Simulation summary

1. In2Ga3P5 [I-4m2], (100) surface, 4.0 Å film: PBEsol ionisation energy 5.29 eV
2. Ag2InGaSe2Te2 [C2], (100) surface, 9.3 Å film: HSE06 (remark: doubtful: the cells may differ in a second way, such as a distortion that only some of them made, so their differences needn't come from the stated change) ionisation energy 5.84 eV
3. hexagonal Tl3OAt (10-10) [No. 194], film thickness 12.4 Å: EV93 ionisation energy 4.51 eV
4. tetragonal PuOCl (1 0 0) [No. 129], film thickness 3.9 Å: HSE06 ionisation energy 5.25 eV